{"compound": "(100) Ba₃MgGe₂ surface", "space_group": "Ibam, no. 72", "system": "11.5 Å slab", "method": "GGA-PBEsol", "surface formation energy [J/m²]": 0.67}